First-principles data

PW91 run on MoS₂ (molybdenum disulfide), substitutional Fe on the Mo site (Fe_Mo) in a sheet, Fe doping level: 8.33% finished: total spin magnetic moment of the cell = 2 μ_B, largest on-site spin moment = 1.152 μ_B
HSEsol run on orthorhombic BiY₃O₄SeS [Amm2] (remark: doubtful: it includes the strain energy of another functional's geometry) finished: E_mix (ref. Y₃BiO₄Se₂ and Y₃BiO₄S₂, both Amm2) = 2.810 meV/atom
DFT-PBEsol run on trigonal Sn₄Cu₃Au [P-3m1] finished: unit cell dimension a = 4.174 angstrom, c lattice constant = 10.23 angstrom, calculated density = 9.281 g/cm3, mean nearest-neighbour (NN) spacing = 2.603 angstrom, smallest interatomic separation = 2.465 angstrom
DFT (LDA) run on Hg2PBr [R3m], (11-20) surface, 6.5 Å film finished: electron affinity (EA) = 4.2 eV